Computed values

rutile RuO2, dilute Se dopant by DFT (r2SCAN) (remark: it replaces Ru; with a chemical potential of -1.38 eV for the replaced atom) -> solution enthalpy referenced to the pure solute element 1.27 eV